Relaxed structures from a DFT study of these cases:
- interstitial He in NbAl3 (I4/mmm)
- a neutral Al vacancy in NbAl3 (I4/mmm); the lowest of the inequivalent Al sites
- He trapped at a vacancy of Al in NbAl3 (I4/mmm); the lowest of the inequivalent Al sites
- a neutral Nb vacancy in NbAl3 (I4/mmm)
- He trapped at a vacancy of Nb in NbAl3 (I4/mmm)
- He migration by the interstitial mechanism in NbAl3 (I4/mmm)

They can include metastable forms, forms that only their symmetry keeps from distorting, and reference structures, such as a clean host or a free molecule. Many lattices were held, and may come from another functional. Learned potentials proposed many of the starting structures, and made any amorphous part.

A supercell (81 Al, 1 He and 27 Nb atoms), relaxed in r2SCAN:
109
Lattice="0 -11.5035 0 -11.5035 0 0 5.7518 -5.7518 -12.8684" pbc="T T T"
Nb -1.914 -17.252 -12.864
Nb -5.752 -17.244 -12.858
Al -3.83 -15.338 -12.867
Al 0 -15.339 -12.865
Al 3.83 -15.338 -12.867
Nb -5.751 -13.432 -12.858
Nb -1.913 -13.424 -12.864
Nb 1.914 -13.424 -12.864
Al -3.831 -11.506 -12.865
Al 0 -11.508 -12.867
Al 3.832 -11.506 -12.864
Nb -5.752 -9.586 -12.861
Nb -1.906 -9.586 -12.858
Nb 1.907 -9.586 -12.858
Al -3.832 -7.666 -12.865
Al 0 -7.664 -12.867
Al 3.832 -7.666 -12.865
Nb 1.915 -5.749 -12.864
Al -5.752 -15.338 -10.723
Al -1.916 -15.338 -10.724
Al 1.917 -15.338 -10.724
Al -3.835 -13.42 -10.723
Al 0 -13.422 -10.724
Al 3.835 -13.42 -10.723
Al -5.752 -11.503 -10.724
Al -1.918 -11.503 -10.723
Al 1.918 -11.503 -10.723
Al -3.835 -9.586 -10.724
Al 0 -9.586 -10.723
Al 3.835 -9.586 -10.724
Al -5.751 -7.67 -10.724
Al -1.918 -7.67 -10.723
Al 1.919 -7.67 -10.723
Al -3.835 -5.753 -10.723
Al 0 -5.751 -10.724
Al 3.836 -5.753 -10.723
Nb -7.666 -15.338 -8.584
Nb -3.837 -15.338 -8.584
Al -5.752 -13.419 -8.579
Al -1.923 -13.415 -8.597
Al 1.923 -13.415 -8.596
Nb -7.666 -11.501 -8.58
Nb -3.837 -11.501 -8.58
Nb 0 -11.5 -8.584
Al -5.752 -9.586 -8.585
Al -1.919 -9.586 -8.579
Al 1.92 -9.586 -8.579
Nb -7.666 -7.671 -8.58
Nb -3.837 -7.671 -8.58
Nb 0 -7.672 -8.584
Al -5.752 -5.754 -8.579
Al -1.923 -5.757 -8.597
Al 1.923 -5.757 -8.597
Nb 0 -3.834 -8.573
Al 0 -13.361 -6.48
Al 0 -5.811 -6.48
Al -1.977 -3.834 -6.48
Al 1.977 -3.835 -6.479
Al -7.662 -13.41 -6.433
Al -3.841 -13.41 -6.433
Al -5.751 -11.499 -6.436
Al -1.927 -11.496 -6.433
Al 1.928 -11.497 -6.433
Al -7.665 -9.586 -6.436
Al -3.838 -9.586 -6.436
Al 0 -9.586 -6.434
Al -5.751 -7.673 -6.436
Al -1.927 -7.676 -6.433
Al 1.928 -7.676 -6.433
Al -7.662 -5.762 -6.433
Al -3.841 -5.762 -6.433
Al -5.751 -3.835 -6.434
Al 0 -3.834 -4.75
Nb -9.58 -13.415 -4.296
Nb -1.923 -13.415 -4.296
Al -7.668 -11.503 -4.298
Al -3.835 -11.503 -4.297
Al 0 -11.507 -4.283
Nb -9.585 -9.586 -4.289
Nb -5.752 -9.587 -4.29
Nb -1.917 -9.586 -4.289
Al -7.668 -7.67 -4.297
Al -3.835 -7.67 -4.297
Al 0.001 -7.666 -4.283
Nb -9.58 -5.757 -4.296
Nb -5.752 -5.752 -4.289
Nb -1.922 -5.758 -4.296
Al -7.672 -3.834 -4.284
Al -3.831 -3.834 -4.283
Nb -5.751 -1.916 -4.289
He 0.001 -3.835 -2.997
Al -9.574 -11.492 -2.142
Al -5.751 -11.499 -2.145
Al -1.929 -11.492 -2.142
Al -7.664 -9.586 -2.145
Al -3.839 -9.586 -2.145
Al 0 -9.586 -2.144
Al -9.574 -7.68 -2.142
Al -5.752 -7.674 -2.146
Al -1.93 -7.68 -2.142
Al -7.657 -5.764 -2.142
Al -3.846 -5.764 -2.142
Al 0 -5.825 -2.106
Al -9.513 -3.834 -2.106
Al -5.752 -3.834 -2.144
Al -1.989 -3.835 -2.106
Al -7.657 -1.905 -2.142
Al -3.845 -1.905 -2.142
Al 0 -1.845 -2.106

A supercell (81 Al, 1 He and 27 Nb atoms), relaxed in r2SCAN:
109
Lattice="0 -11.5035 0 -11.5035 0 0 5.7518 -5.7518 -12.8684" pbc="T T T"
Nb -1.917 -17.245 -12.864
Nb -5.742 -13.421 -12.864
Nb -1.917 -13.421 -12.867
Nb 1.908 -13.421 -12.864
Nb -1.917 -9.595 -12.864
Al -3.831 -15.334 -12.847
Al -0.004 -15.334 -12.847
Al 3.834 -15.312 -12.798
Al -3.83 -11.507 -12.848
Al -0.004 -11.507 -12.847
Al 3.834 -11.531 -12.793
Al -3.807 -7.669 -12.792
Al -0.026 -7.668 -12.8
Al 3.835 -7.669 -12.805
Al -5.746 -15.335 -10.72
Al -1.917 -15.335 -10.72
Al 1.912 -15.335 -10.72
Al -3.832 -13.421 -10.72
Al -0.003 -13.421 -10.72
Al 3.834 -13.421 -10.71
Al -5.746 -11.506 -10.72
Al -1.917 -11.506 -10.72
Al 1.912 -11.506 -10.72
Al -3.831 -9.591 -10.72
Al -0.002 -9.591 -10.72
Al 3.834 -9.585 -10.72
Al -5.753 -7.669 -10.719
Al -1.916 -7.668 -10.71
Al 1.918 -7.668 -10.72
Al 3.834 -5.752 -10.72
Al -3.832 -5.746 -10.72
Al -0.002 -5.746 -10.72
Nb 3.834 -15.338 -8.584
Al -5.751 -13.42 -8.576
Al -1.918 -13.42 -8.58
Al 1.916 -13.42 -8.575
Nb -3.837 -11.5 -8.584
Nb 0.003 -11.5 -8.584
Nb 3.834 -11.502 -8.584
Al -5.753 -9.585 -8.577
Al -1.917 -9.586 -8.576
Al 1.918 -9.585 -8.577
Nb -3.835 -7.669 -8.584
Nb 0.001 -7.668 -8.584
Nb 3.834 -7.669 -8.589
Al -5.753 -5.752 -8.577
Al -1.917 -5.75 -8.576
Al 1.918 -5.752 -8.577
Nb -3.838 -3.837 -8.584
Nb 0.003 -3.837 -8.584
Al 0.003 -13.42 -6.451
Al -1.917 -11.499 -6.45
Al -7.67 -13.42 -6.443
Al -3.839 -13.42 -6.45
Al -5.75 -11.5 -6.439
Al 1.915 -11.499 -6.438
Al -7.669 -9.586 -6.441
Al -3.838 -9.588 -6.439
Al 0.004 -9.587 -6.438
Al -5.752 -7.668 -6.441
Al -1.918 -7.668 -6.443
Al 1.917 -7.668 -6.442
Al -7.669 -5.751 -6.442
Al -3.839 -5.749 -6.439
Al 0.003 -5.749 -6.439
Al -5.75 -3.838 -6.439
Al -1.918 -3.837 -6.45
Al 1.914 -3.838 -6.439
Nb -1.917 -13.419 -4.363
Al -7.67 -11.5 -4.305
Al -3.839 -11.5 -4.262
Al 0.004 -11.498 -4.261
Nb -5.755 -9.584 -4.295
Nb -1.918 -9.583 -4.288
Nb 1.921 -9.581 -4.295
Al -7.668 -7.668 -4.309
Al -3.838 -7.669 -4.305
Al 0.002 -7.668 -4.304
Nb -5.755 -5.753 -4.295
Nb -1.918 -5.753 -4.288
Nb 1.92 -5.755 -4.295
Al -7.67 -3.837 -4.305
Al -3.838 -3.837 -4.261
Al 0.004 -3.839 -4.261
Nb -5.757 -1.917 -4.288
Nb 1.917 -1.917 -4.288
He -1.897 -1.933 -2.515
Al -9.543 -11.455 -2.147
Al -5.793 -11.46 -2.147
Al -1.919 -11.276 -2.077
Al -7.668 -9.564 -2.146
Al -3.879 -9.544 -2.147
Al 0.044 -9.544 -2.147
Al -9.565 -7.669 -2.146
Al -5.773 -7.67 -2.146
Al -1.918 -7.668 -2.127
Al -7.668 -5.773 -2.146
Al -3.883 -5.795 -2.147
Al 0.046 -5.794 -2.147
Al -1.92 -4.072 -2.072
Al -9.544 -3.881 -2.147
Al -5.793 -3.877 -2.147
Al -7.671 -1.917 -2.127
Al -4.06 -1.917 -2.079
Al 0.24 -1.914 -2.07
Nb -3.833 -11.504 -0.028
Nb -0.001 -11.506 -0.029
Nb -3.833 -3.833 -0.028
Nb -0.001 -3.833 -0.029

A supercell (81 Al, 1 He and 27 Nb atoms), relaxed in r2SCAN:
109
Lattice="0 -11.5035 0 -11.5035 0 0 5.7518 -5.7518 -12.8684" pbc="T T T"
Nb 1.911 -17.249 -12.863
Al -3.831 -15.342 -12.854
Al -0.002 -15.335 -12.85
Al 3.834 -15.344 -12.858
Nb -5.75 -13.438 -12.866
Nb -1.917 -13.423 -12.862
Nb 1.917 -13.426 -12.864
Al 0.004 -11.508 -12.855
Nb -1.902 -9.588 -12.867
Al 0.006 -7.669 -12.858
Al 3.82 -7.655 -12.86
Nb -1.911 -5.75 -12.864
Nb -5.739 -9.599 -12.794
Al -5.751 -15.341 -10.717
Al -1.917 -15.338 -10.718
Al 1.917 -15.337 -10.718
Al -3.832 -13.424 -10.718
Al 0 -13.421 -10.718
Al 3.832 -13.422 -10.722
Al -5.753 -11.517 -10.707
Al -1.915 -11.506 -10.719
Al 1.922 -11.508 -10.721
Al -3.822 -9.585 -10.707
Al 0.003 -9.587 -10.717
Al 3.838 -9.592 -10.704
Al -5.746 -7.672 -10.703
Al -1.916 -7.666 -10.723
Al 1.918 -7.664 -10.717
Al -3.83 -5.756 -10.722
Al 0 -5.751 -10.717
Al 3.83 -5.753 -10.717
Al -5.754 -13.42 -8.58
Al -1.917 -13.421 -8.584
Al 1.916 -13.422 -8.582
Nb -3.831 -11.507 -8.572
Nb 0 -11.502 -8.576
Nb 3.83 -11.505 -8.575
Al -5.751 -9.587 -8.572
Al -1.918 -9.584 -8.581
Al 1.917 -9.584 -8.583
Nb -3.833 -7.665 -8.576
Nb -0.001 -7.666 -8.575
Nb 3.833 -7.667 -8.578
Al -5.754 -5.752 -8.583
Al -1.917 -5.75 -8.582
Al 1.915 -5.75 -8.577
Nb -3.836 -3.835 -8.576
Nb -0.001 -3.834 -8.571
Nb 3.832 -3.834 -8.575
Al -0.001 -9.57 -6.45
Al -7.671 -13.415 -6.434
Al -3.841 -13.411 -6.443
Al -0.001 -13.423 -6.442
Al -5.756 -11.499 -6.437
Al -1.927 -11.497 -6.444
Al 1.923 -11.495 -6.446
Al -7.669 -9.581 -6.438
Al -3.839 -9.582 -6.437
Al -5.757 -7.669 -6.438
Al -1.923 -7.667 -6.434
Al 1.92 -7.665 -6.434
Al -7.673 -5.754 -6.434
Al -3.843 -5.757 -6.445
Al -0.001 -5.749 -6.434
Al -5.768 -3.833 -6.45
Al -1.915 -3.834 -6.442
Al 1.914 -3.834 -6.435
Al -0.001 -11.462 -4.416
Al -3.876 -3.833 -4.414
Nb -5.759 -13.411 -4.295
Al -7.666 -11.496 -4.312
Al -3.843 -11.495 -4.307
Nb -9.578 -9.578 -4.296
Nb -5.756 -9.582 -4.292
Nb -1.926 -9.579 -4.295
Al -7.673 -7.665 -4.309
Al -3.842 -7.672 -4.313
Al 0 -7.678 -4.312
Nb -5.76 -5.76 -4.296
Nb -9.59 -5.747 -4.275
Nb -1.927 -5.745 -4.268
Al -7.66 -3.834 -4.313
Al -0.006 -3.829 -4.327
Nb -9.594 -1.909 -4.267
Nb -1.92 -1.914 -4.264
Al -2.236 -3.884 -2.268
Al 0.048 -1.595 -2.269
Al 0.002 -9.605 -2.163
Al 0.014 -5.87 -2.164
Al -9.467 -3.849 -2.166
Al -5.734 -3.837 -2.163
Al -5.762 -11.484 -2.145
Al -1.973 -11.466 -2.143
Al -9.503 -11.441 -2.145
Al -7.649 -9.569 -2.143
Al -3.854 -9.576 -2.144
Al -9.567 -7.693 -2.14
Al -5.768 -7.689 -2.143
Al -1.931 -7.697 -2.142
Al -7.645 -5.772 -2.14
Al -3.897 -5.835 -2.146
Al -7.642 -1.903 -2.142
Al -3.872 -1.863 -2.143
He -0.311 -3.516 -1.724
Al -9.581 -5.758 -0.005
Al -1.915 -5.759 -0.031
Nb -3.82 -3.838 -0.007
Al -9.578 -1.919 -0.031
Nb 0.002 -0.015 -0.006

A supercell (81 Al, 1 He and 27 Nb atoms), relaxed in r2SCAN:
109
Lattice="0 -11.5035 0 -11.5035 0 0 5.7518 -5.7518 -12.8684" pbc="T T T"
Nb -1.91 -17.252 -12.863
Nb 1.913 -17.247 -12.853
Al 0.001 -15.333 -12.858
Nb -1.919 -13.421 -12.866
Nb 1.918 -13.421 -12.857
Al 0 -11.509 -12.858
Nb -1.91 -9.59 -12.863
Nb 1.913 -9.595 -12.853
Al 0.007 -7.669 -12.861
Al 3.817 -7.669 -12.842
Al -5.75 -15.341 -10.727
Al -1.92 -15.339 -10.726
Al 1.92 -15.336 -10.72
Al -3.838 -13.421 -10.733
Al 0.001 -13.421 -10.72
Al 3.839 -13.421 -10.724
Al -5.75 -11.501 -10.727
Al -1.92 -11.502 -10.725
Al 1.92 -11.506 -10.72
Al -3.832 -9.584 -10.727
Al 0.002 -9.589 -10.72
Al 3.832 -9.588 -10.721
Al -5.751 -7.669 -10.727
Al -1.913 -7.669 -10.723
Al 1.914 -7.669 -10.714
Al -3.832 -5.754 -10.727
Al 3.832 -5.75 -10.721
Al 0.002 -5.749 -10.719
Nb -0.001 -15.333 -8.573
Al -5.746 -13.421 -8.586
Al -1.935 -13.421 -8.605
Al 1.926 -13.421 -8.575
Nb -7.662 -11.5 -8.583
Nb -3.839 -11.495 -8.594
Nb -0.001 -11.508 -8.573
Al -5.751 -9.581 -8.589
Al -1.917 -9.586 -8.578
Al 1.919 -9.589 -8.573
Nb -3.834 -7.669 -8.589
Nb 0.002 -7.669 -8.575
Nb 3.832 -7.669 -8.58
Al -5.751 -5.757 -8.589
Al -1.917 -5.752 -8.579
Al 1.92 -5.749 -8.573
Nb -7.662 -3.838 -8.583
Nb -3.839 -3.844 -8.594
Al -0.067 -13.421 -6.514
Al -7.612 -13.421 -6.447
Al -3.84 -13.421 -6.446
Al -5.734 -11.493 -6.446
Al -1.939 -11.499 -6.426
Al 1.931 -11.521 -6.423
Al -7.665 -9.586 -6.44
Al -3.838 -9.573 -6.446
Al 0 -9.588 -6.437
Al -5.755 -7.669 -6.443
Al -1.915 -7.669 -6.439
Al 1.917 -7.669 -6.431
Al -7.666 -5.752 -6.44
Al -3.838 -5.765 -6.446
Al 0 -5.75 -6.437
Al -5.734 -3.846 -6.446
Al -1.939 -3.839 -6.426
Al 1.931 -3.817 -6.423
He 0.509 -13.421 -4.295
Al -7.589 -11.465 -4.289
Al -3.854 -11.478 -4.289
Al -0.07 -11.419 -4.288
Nb -9.579 -9.592 -4.289
Nb -5.742 -9.564 -4.289
Nb -1.944 -9.557 -4.289
Al -7.669 -7.669 -4.289
Al -3.841 -7.669 -4.289
Al 0 -7.669 -4.289
Nb -5.742 -5.774 -4.289
Nb -1.944 -5.781 -4.289
Nb -9.579 -5.746 -4.289
Al -7.589 -3.873 -4.289
Al -3.854 -3.86 -4.289
Al -0.069 -3.918 -4.288
Nb -9.327 -1.917 -4.288
Nb -5.71 -1.917 -4.289
Nb -2.043 -1.917 -4.289
Al -9.572 -11.521 -2.154
Al -1.939 -11.5 -2.152
Al -9.572 -3.817 -2.154
Al -1.939 -3.838 -2.152
Al -5.734 -11.493 -2.132
Al -7.665 -9.586 -2.138
Al -3.838 -9.573 -2.132
Al 0 -9.588 -2.141
Al -9.586 -7.669 -2.146
Al -5.755 -7.669 -2.135
Al -1.915 -7.669 -2.139
Al -7.665 -5.753 -2.138
Al -3.838 -5.765 -2.132
Al 0 -5.75 -2.141
Al -5.734 -3.846 -2.132
Al -7.612 -1.917 -2.13
Al -3.84 -1.917 -2.132
Al -0.065 -1.917 -2.067
Al -9.584 -9.59 -0.005
Al -1.917 -9.587 0
Nb 0.003 -7.669 -0.003
Al -1.917 -5.752 0.001
Al -9.584 -5.749 -0.005
Nb -0.001 -3.83 -0.005
Al -9.577 -1.917 -0.003
Nb -0.001 -0.005 -0.005

A supercell (80 Al, 1 He and 27 Nb atoms), relaxed in r2SCAN:
108
Lattice="0 -11.5035 0 -11.5035 0 0 5.7518 -5.7518 -12.8684" pbc="T T T"
Al 3.832 -9.591 -10.751
Al -5.751 -15.331 -10.728
Al -1.92 -15.334 -10.723
Al 1.911 -15.331 -10.728
Al -3.836 -13.418 -10.723
Al -0.004 -13.418 -10.723
Al 3.832 -13.418 -10.728
Al -5.751 -11.505 -10.728
Al -1.92 -11.503 -10.723
Al 1.912 -11.505 -10.728
Al -3.833 -9.587 -10.728
Al -0.007 -9.588 -10.728
Al -5.746 -7.667 -10.75
Al -1.92 -7.667 -10.728
Al 1.904 -7.666 -10.747
Al -3.833 -5.746 -10.728
Al -0.007 -5.746 -10.728
Al 3.832 -5.74 -10.748
Nb -3.835 -15.333 -8.573
Nb -0.005 -15.333 -8.573
Nb 3.832 -15.334 -8.578
Al -5.754 -13.418 -8.584
Al -1.92 -13.418 -8.575
Al 1.914 -13.418 -8.583
Nb -3.834 -11.504 -8.573
Nb -0.005 -11.504 -8.573
Nb 3.832 -11.502 -8.578
Al -5.754 -9.584 -8.598
Al -1.92 -9.584 -8.584
Al 1.914 -9.584 -8.596
Nb -3.836 -7.667 -8.579
Nb -0.004 -7.666 -8.578
Nb 3.832 -7.667 -8.599
Al -5.754 -5.749 -8.597
Al -1.92 -5.749 -8.584
Al 1.914 -5.748 -8.596
Al -7.671 -13.418 -6.434
Al -3.837 -13.418 -6.428
Al -0.003 -13.418 -6.428
Al -5.754 -11.5 -6.434
Al -1.92 -11.501 -6.428
Al 1.914 -11.501 -6.434
Al -7.672 -9.584 -6.439
Al -3.837 -9.584 -6.434
Al -0.002 -9.584 -6.434
Al -5.754 -7.666 -6.44
Al -1.92 -7.666 -6.434
Al 1.915 -7.667 -6.439
Al -7.671 -5.749 -6.44
Al -3.837 -5.749 -6.434
Al -0.002 -5.749 -6.434
Al -5.754 -3.832 -6.434
Al -1.92 -3.832 -6.428
Al 1.914 -3.832 -6.434
Nb -5.755 -13.418 -4.29
Nb 1.915 -13.418 -4.289
Al -7.672 -11.5 -4.284
Al -3.837 -11.5 -4.272
Al -0.002 -11.501 -4.27
Nb -5.757 -9.581 -4.294
Nb -1.92 -9.583 -4.289
Nb 1.917 -9.581 -4.294
Al -7.672 -7.666 -4.293
Al -3.838 -7.666 -4.284
Al -0.002 -7.666 -4.284
Nb -5.757 -5.752 -4.295
Nb 1.917 -5.752 -4.295
Nb -1.92 -5.75 -4.289
Al -7.672 -3.833 -4.285
Al -3.838 -3.832 -4.271
Al -0.002 -3.832 -4.27
Nb -1.92 -1.915 -4.269
Al -9.585 -11.498 -2.139
Al -5.759 -11.498 -2.14
Al -1.921 -11.49 -2.121
Al -7.671 -9.582 -2.145
Al -3.841 -9.579 -2.139
Al 0.001 -9.579 -2.139
Al -9.587 -7.666 -2.144
Al -5.756 -7.666 -2.145
Al -1.92 -7.666 -2.139
Al -7.672 -5.751 -2.145
Al -3.84 -5.753 -2.139
Al 0.001 -5.753 -2.139
Al -9.584 -3.835 -2.139
Al -5.759 -3.836 -2.139
Al -1.92 -3.84 -2.117
Al -7.672 -1.915 -2.14
Al -3.847 -1.915 -2.12
Al 0.006 -1.915 -2.118
Nb -11.473 -11.469 0
Nb -3.87 -11.469 0.001
Al -9.585 -9.58 0.001
Al -5.758 -9.58 0.001
Al -1.92 -9.614 0.001
Nb -7.671 -7.666 0
Nb -3.834 -7.666 0.001
Nb -0.006 -7.667 0
Al -9.585 -5.753 0
Al -5.758 -5.753 0.001
Al -1.919 -5.72 0
Nb -11.471 -3.867 0.001
Nb -3.87 -3.865 0
Nb -7.671 -3.829 0
Al -9.618 -1.915 0.001
Al -5.724 -1.915 0.001
He -1.924 -1.902 0.001
Nb -7.671 0 0

A supercell (81 Al, 1 He and 26 Nb atoms), relaxed in r2SCAN:
108
Lattice="0 -11.5035 0 -11.5035 0 0 5.7518 -5.7518 -12.8684" pbc="T T T"
Al -5.752 -15.309 -10.699
Al -1.913 -15.328 -10.731
Al 1.914 -15.328 -10.73
Al -3.824 -13.417 -10.731
Al 0.001 -13.42 -10.723
Al 3.825 -13.417 -10.731
Al -5.751 -11.504 -10.71
Al -1.916 -11.503 -10.724
Al 1.917 -11.504 -10.723
Al -3.824 -9.59 -10.731
Al 0 -9.587 -10.724
Al 3.824 -9.59 -10.731
Al -5.75 -7.698 -10.699
Al -1.913 -7.679 -10.731
Al 1.914 -7.679 -10.731
Al -3.805 -5.753 -10.699
Al 0 -5.752 -10.71
Al 3.805 -5.751 -10.699
Al -5.751 -5.752 -8.668
Al -5.752 -13.418 -8.586
Al -1.918 -13.422 -8.576
Al 1.919 -13.422 -8.576
Nb -3.832 -11.504 -8.574
Nb 0 -11.503 -8.574
Nb 3.832 -11.503 -8.574
Al -5.751 -9.589 -8.586
Al -1.918 -9.585 -8.576
Al 1.919 -9.585 -8.576
Nb -3.837 -7.667 -8.586
Nb 0.001 -7.672 -8.574
Nb 3.838 -7.666 -8.587
Al -1.914 -5.752 -8.586
Al 1.915 -5.752 -8.586
Nb -3.837 -3.837 -8.587
Nb 0 -3.832 -8.574
Nb 3.837 -3.837 -8.586
Al -7.665 -13.417 -6.435
Al -3.838 -13.417 -6.435
Al 0 -13.416 -6.432
Al -5.751 -11.504 -6.435
Al -1.912 -11.503 -6.432
Al 1.913 -11.503 -6.432
Al -7.664 -9.59 -6.435
Al -3.838 -9.59 -6.435
Al 0 -9.591 -6.432
Al -5.751 -7.664 -6.437
Al -1.914 -7.665 -6.435
Al 1.914 -7.665 -6.435
Al -7.664 -5.752 -6.437
Al -3.839 -5.752 -6.437
Al 0 -5.752 -6.434
Al -5.751 -3.839 -6.437
Al -1.913 -3.839 -6.435
Al 1.914 -3.838 -6.434
Al -7.666 -11.504 -4.284
Al -3.836 -11.503 -4.283
Nb -5.752 -9.584 -4.295
Nb -1.915 -9.588 -4.283
Nb 1.915 -9.589 -4.283
Al -7.67 -7.671 -4.293
Al -3.833 -7.67 -4.293
Al 0 -7.667 -4.283
Nb -5.752 -5.752 -4.295
Nb -1.919 -5.751 -4.295
Nb 1.92 -5.752 -4.295
Al -7.67 -3.833 -4.293
Al -3.833 -3.833 -4.293
Al 0.001 -3.837 -4.284
Nb -5.751 -1.92 -4.295
Nb -1.914 -1.915 -4.283
Nb 1.915 -1.915 -4.283
Al 0 -11.503 -4.201
Al -9.557 -11.504 -2.17
Al -5.751 -11.504 -2.16
Al -1.946 -11.503 -2.17
Al -0.001 -9.557 -2.17
Al 0 -5.752 -2.16
Al 0.001 -1.946 -2.17
Al -7.665 -9.576 -2.138
Al -3.838 -9.576 -2.139
Al -9.575 -7.665 -2.138
Al -5.752 -7.668 -2.146
Al -1.927 -7.665 -2.138
Al -7.668 -5.751 -2.146
Al -3.835 -5.752 -2.146
Al -9.576 -3.838 -2.139
Al -5.752 -3.835 -2.146
Al -1.927 -3.839 -2.138
Al -7.665 -1.927 -2.139
Al -3.838 -1.928 -2.138
Al -9.637 -9.638 0
Al -5.752 -9.58 0
Al -1.866 -9.638 0
Nb -7.674 -7.674 0
Nb -3.83 -7.674 0
Nb 0.001 -7.675 0
Al -9.58 -5.752 -0.001
Al -5.752 -5.752 0
Al -1.923 -5.752 0
Nb -7.673 -3.83 -0.001
Nb -3.83 -3.83 0
Nb 0.001 -3.829 0
Al -9.638 -1.866 -0.001
Al -5.751 -1.923 -0.001
Al -1.866 -1.866 -0.001
Nb -7.674 0 0
Nb -3.829 0.001 0
He 0 0 0
